First-principles data

According to r2SCAN+rVV10, a free-standing (100) film of 8 cation layers cut from polar orthorhombic (Pmn21) HfO2 (indexed on a 3.4 × 5.1 × 3.8 Å cell, bare) (remark: not checked against measurements) has a mid-film polar off-centering as a proportion of bulk, measured along the bulk off-centering direction of 101 %, a magnitude of the lateral cation–anion polar displacement at the film's mid-thickness of 0.318 Å and a mid-film cation–anion polar displacement (out-of-plane magnitude) of 0.000 Å.

At the r2SCAN+rVV10 level, a free-standing (100) film of 2 cation layers cut from polar orthorhombic (Pca21) Hf0.5Zr0.5O2 (polar axis c, Hf and Zr in alternate planes, with 2 × (O replaced by 2 F) on each face per 26 Å² cell) (remark: not checked against measurements) shows a mid-film polar off-centering as a proportion of bulk, measured along the bulk off-centering direction of 103 %, a magnitude of the lateral cation–anion polar displacement at the film's mid-thickness of 0.296 Å and a surface-normal component of the polar displacement at mid-thickness (cations vs. anions, toward the positive face) of 0.005 Å.